Simulation summary

SiHCl2 adsorbed on the Ru/Si-terminated (110) facet of RuSi with CsCl-type structure at an F precoverage of 12.3 per nm² (slab cell with a surface area of 0.97 nm²) was studied in rev-vdW-DF2 (remark: the surface itself rearranges; the layer rearranges into a lower form than its reference; an adsorbed state may be short-lived; the layer has a lower arrangement that the search missed; may include a further rebuilding of the surface), where its net Bader charge on the adsorbate equals 0.29 e, its work function change on adsorption equals -0.50 eV and its highest harmonic wavenumber of the adsorbate equals 1796 cm-1.
Within rev-vdW-DF2, Co(iPr-amd)2 adsorbed on Si-terminated CoSi2(111) precovered with 6.1 Co per nm² (1.49 nm² cell, iPr-amd: N,N'-diisopropylacetamidinate) (remark: the program warned about an electronic state) is found to have a net Bader charge on the adsorbate of -0.95 e, a work function change on adsorption of -1.47 eV and a highest harmonic wavenumber of the adsorbate of 3124 cm-1.
Within rev-vdW-DF2, atomic I on PF3-precovered Ir(111) (2.9 PF3/nm²) (slab cell with a surface area of 1.03 nm²) is found to have a net Bader charge on the adsorbate of 0.08 e, a work function change on adsorption of -0.34 eV and a highest harmonic wavenumber of the adsorbate of 126 cm-1.
Within rev-vdW-DF2, SiH4 adsorbed on the Si-terminated TaSi2(10-12) surface pre-covered by 7.9 Br nm⁻² (slab cell with a surface area of 1.53 nm²) (remark: the surface itself rearranges; it may split as it lands; the layer has a lower arrangement that the search missed; may include a further rebuilding of the surface) is found to have a net Bader charge on the adsorbate of 0.00 e, a work function change on adsorption of -0.01 eV and a highest harmonic wavenumber of the adsorbate of 2179 cm-1.
Within rev-vdW-DF2, SiH3SiH2SiH2 adsorbed at Co/Si-terminated CoSi(100) with 3.2 nm⁻² of pre-adsorbed Me-amd (1.56 nm² cell, Me-amd: N,N'-dimethylacetamidinate) (remark: the layer has a lower arrangement that the search missed) is found to have a net Bader charge on the adsorbate of -0.33 e, a work function change on adsorption of 0.42 eV and a highest harmonic wavenumber of the adsorbate of 2191 cm-1.
GaMe3 adsorbed on a free monolayer of MoSe2 (coverage 0.66 per nm², intact) was studied in r²SCAN+rVV10, where its net Bader charge on the adsorbate equals -0.04 e and its vacuum level shift on adsorption equals 0.09 eV.
Within r²SCAN+rVV10, Ge(100)-(2×1) with one SH and one H on each dimer (SH all on the same side of the row) and adsorbed BCl3 (intact molecule, surface coverage 0.78 nm^-2) is found to have a net Bader charge on the adsorbate of -0.20 e and a vacuum level shift on adsorption of 0.29 eV.
CCC on Al-terminated ZrAl3(110) with the ZrAl₃-type (D0₂₃) structure was studied in rev-vdW-DF2, where its net Bader charge on the adsorbate equals -2.90 e, its work function change on adsorption (one adsorbate per 1.47 nm²) equals 0.15 eV and its highest harmonic wavenumber of the adsorbate equals 1718 cm-1.